Simulation summary

formula  symmetry  system  theory  remark  result
gas-phase ligand exchange between Si(CH3)3(N(CH3)2) and AlH3 to give SiH(CH3)2(N(CH3)2) and AlH2(CH3)  -  -  ωB97M-V//ωB97X-D3(BJ)  not checked against measurements  ΔH‡(298 K) relative to separated reactants on the singlet surface 66.5 kJ/mol
gaseous ZrCl3(OPh)  -  name: trichloro(phenoxo)zirconium  binary-encounter-Bethe (BEB) theory on Hartree-Fock orbitals with an ωB97M-V threshold  not checked against measurements; Hartree-Fock's electronic state may differ from DFT's  Maxwellian electron-impact ionization rate coefficient at Te = 2 eV 5.6e-16 m³/s; Maxwellian electron-impact ionization rate coefficient at Te = 3 eV 4.5e-15 m³/s; Maxwellian electron-impact ionization rate coefficient at Te = 5 eV 3.1e-14 m³/s; Maxwellian electron-impact ionization rate coefficient at Te = 10 eV 1.7e-13 m³/s
NiSi (nickel monosilicide)  Pnma, #62  MnP-type, b < a < c, uniaxial compression along [100], all other stress components relaxed  DFT (PBEsol)  not checked against measurements; not well converged with the k-mesh, so an early peak may not be real  ideal compressive strength (first maximum of the true stress) 40.9 GPa; compressive engineering strain at peak stress 15.4 %
the sublimation 1/2 Cu2(iPr-guan)2(s) → CuC9H20N3(g)  -  molecular crystal, space group C2221, 2 formula units per primitive cell  r2SCAN-D4//rev-vdW-DF2  the same calculation in rev-vdW-DF2 missed its lab check on differences between like compounds  magnitude of the static lattice energy (vibrations neglected) 300.9 kJ/mol; solid-to-gas enthalpy change at 298 K 294.2 kJ/mol
monoclinic HfO2  P21/c  In on Hf's site next to a vacancy of O, charge 0, spin 1/2, on the O site with 3 Hf at a mean 2.08 Å, about C1 symmetry, nucleus: Hf with 6 O at 2.03 to 2.16 Å, 3.86 Å from the atom with the most spin  HSE06 hybrid DFT  this charge is never the stable one; the isotropic part lacks core polarization  smallest-magnitude principal value of the ¹⁷⁷Hf hyperfine tensor 52.4 MHz; ¹⁷⁷Hf principal hyperfine coupling constant (middle by magnitude) 54.5 MHz; ¹⁷⁷Hf A-tensor eigenvalue of largest magnitude 71.4 MHz
Ir (iridium)  Fm-3m, #225  vacancy-mediated jump of one Hf solute atom into an adjacent vacant Ir site, 2.72 Å hop along (0, 0.5, 0.5) in fractional coordinates  RPBE  not checked against measurements  forward hop barrier 1.42 eV
the 180° domain wall on (10-10) in R3c LiTaO3  -  the X wall, at +3% biaxial strain across the polar axis  r2SCAN meta-GGA  -  2ξ (tanh wall profile) 2.7 Å
m-ZrO2(-111), clean surface  -  reaction Zr* + SiF4(g) → [1 Si in Zr's place]* + ZrF4(g) at a top Zr atom (originally bonded to 6 O), in-plane supercell area: 1.33 nm2  r2SCAN+rVV10  not checked against measurements  conversion energy ΔE_conv 2.37 eV
coherent, periodic (111) multilayer of perovskite-phase SrTiO3 and CaZrO3  -  2 and 2 cation planes in turn, stress-free, space group R3, pseudocubic axes a ≤ b ≤ c  DFT (PBEsol)  the same calculation in r2SCAN+rVV10 missed its lab check; the cell is polar, so this may be a frozen ferroelectric's response; omits the quantum motion that keeps real SrTiO3 non-polar  soft-mode frequency along the a axis 187 cm^-1; polar soft-mode frequency ωSM along b 216 cm^-1; soft phonon frequency for polarization along c 210 cm^-1; fractional soft-mode contribution to ε_ion along a 0.10; soft-mode fraction of the ionic dielectric constant along b 0.10; fraction of the c-axis ionic permittivity due to the soft mode 0.14
gaseous CrBr2⁻  -  sextet, anion of: chromium dibromide  ωB97X-D3(BJ)  -  Cr(center)–Br(ligand) distance 2.463 Å; Br–Cr–Br angle 180 degrees
hydrogen transfer from adsorbed CHNH2 to the Si-terminated HfSi(210) surface (b < c < a setting) to form adsorbed CNH2  -  -  harmonic transition-state theory on optB88-vdW//rev-vdW-DF2  the same calculation in rev-vdW-DF2 missed its lab check on barriers  lg(k_fwd/s⁻¹) at 200 °C 2.4; lg(k_fwd/s⁻¹) at 300 °C 4.3; lg(k_fwd/s⁻¹) at 400 °C 5.6; common logarithm of the rate constant of the back reaction in s⁻¹ per site, at 300 °C and unit coverages 7.3
hexagonal gallium nitride  -  Pd_Ga center, spin state with total moment 2 μB for defect charge +1 and 3 μB for defect charge 0  DD-r2SCAN + one-dimensional multiphonon theory with HSE06 coupling  from an extrapolated curve; such values missed their lab check badly, and real capture can be far faster  hole capture cross-section σp at 300 K via direct multiphonon emission, defect charge q = 0 before capture 9e-17 cm²
bare Si(100) in the p(2×2) buckled-dimer reconstruction  -  N atom (bonded to 2 C and Zr, and to Si of the surface; one of 2 alike) of intact adsorbed Zr(NMe2)4, surface coverage 0.85 nm⁻²  r2SCAN ΔSCF on r2SCAN+rVV10 geometries  its lab check passed, but had no case like this  N 1s binding energy (referenced to the vacuum level of the adsorbate-free surface, calibrated to one measured line) 404.25 eV
AlF3 (amorphous)  -  reaction Al(CH3)* + F* + Al(CH3)3(g) → Al(CH3)2* + AlF(CH3)2(g) at a top Al atom (originally bonded to 5 F), in-plane supercell area: 1.39 nm2  HSE06-D3(BJ)//r2SCAN+rVV10  not checked against measurements; a state may be metastable; one site of one small amorphous model  reaction energy for uptake of the ligand 0.82 eV
methylated amorphous SiO2 (a model of SiOCH), with 2.8 Si-CH3 and 1.4 OH per nm²  -  reaction [C6H14Si]H* + RuO4 → [C6H14Si]ORuO2(OH)* at a full inhibitor layer of butyl(dimethylamino)dimethylsilane (bound by SiMe2(nBu)(NMe2) + H* → SiC6H15* + C2H7N; 0.7 per nm²), 1.45 nm² cell  r2SCAN+rVV10  one patch of a glass that a learned potential made; the slab may have a lower form  atoms-in-molecules (AIM) charge of the reacting C atom at the transition state -0.08 e; atoms-in-molecules (AIM) charge of the reacting H atom at the transition state 0.39 e
an isolated pair of neutral Sc and Co atoms  -  lowest electronic state found, relative to the separate atoms  scalar-relativistic r2SCAN  not checked against measurements; r2SCAN's free Co atom has a configuration that isn't the lowest in CCSD(T)  interatomic potential at 1.4 Å 1.302 eV; interatomic potential at 1.5 Å -1.220 eV; interatomic potential at 1.6 Å -2.419 eV
interstitial O near the interface of amorphous Al2O3 on amorphous InGa3Zn2O8  -  2.9 Å into the amorphous Al2O3 from interface 2, bonded to 2 O at charge +2, bonded to 3 Al at charge -2  HISS  one site in one model; a metastable level in HSE06; the same calculation in HSE06 missed its lab check  -1/-2 trap level above the valence band edge of amorphous InGa3Zn2O8 2.68 eV
ilmenite-type SrCeO3  -  stress-free  r2SCAN+rVV10  not checked against measurements; the ilmenite-type cell's phonons weren't tested  total energy with respect to the perovskite phase 193.0 meV per formula unit
SiO2 on (110) silicon  -  Si dangling bond (backed by three Si, a centre of the Pb family) near the interface, 0.9 Å into the Si from interface 1, total charge 0, reaction: Si• + H2O → Si-OH + H  LC-ωPBE + transition-state theory with a kT/h prefactor  one path at one site in one model; the bonds that change differ from those named; the released atom ends up bonded, not free; not checked against measurements  zero-point-corrected log10 of the reverse reaction rate in s⁻¹ at 125 °C -0.3; zero-point-corrected log10 of the reverse reaction rate in s⁻¹ at 400 °C 5.3
Cr on Mo's site beside a vacancy of Se in free-standing monolayer 2H-MoSe2  -  -  r2SCAN+rVV10  such values missed their lab check  (2-/-) double acceptor level above the valence band 2.12 eV; (2-/-) double acceptor level below the conduction band -0.55 eV; (-1/-2) transition level referenced to vacuum -3.46 eV
surface-hydroxylated hexagonal La2O3(0001) with a rearranged, OH-bearing structure, after adsorption of 0.8 × 10¹⁴ HCl molecules/cm²  -  in-plane supercell area: 1.20 nm2  r2SCAN+rVV10  from a provisional projection  pre-modification mean ICOHP of the back bonds to O that survive, at surface La that becomes bonded to 1 added Cl -3.46 eV; mean ICOHP of the intact La–O back bonds after modification, for surface La bonded to 1 added Cl -3.07 eV
H3PO4-mediated Al–Sb bond scission in the AlSb model cluster Al(OH)2(H2O)-SbH2 in water  -  3 added explicit waters, c(etchant) = 1 mol/L, via initial addition of the new group to the metal  PBE0-D3(BJ)/SMD//B3LYP-D4  this method missed its lab check; includes the metal's uptake of water; the metal may hold too few waters  G_rel of the product complex (25 °C, reference: infinitely separated reactants) -104.2 kJ/mol
Pd2Si  P-62m  -  PBEsol on rescaled r2SCAN geometries  not checked against measurements  bulk ballistic conductance per unit area along [1-100] at 300 K 0.345 ×10¹⁵ S/m²
bare TiN(100) slab  -  reaction [C6H3N3]H* + RuO4 → [C6H3N3]ORuO2(OH)* at a full inhibitor layer of benzotriazole (bound by benzotriazole → C6H4N3* + ½ H2; 5.0 per nm²), less one molecule per cell,, 1.78 nm² periodic slab model  optB88-vdW//r2SCAN+rVV10  not checked against measurements; the adsorbed precursor is ionized, so this holds only at about one per cell  activation energy from the adsorbed state 0.95 eV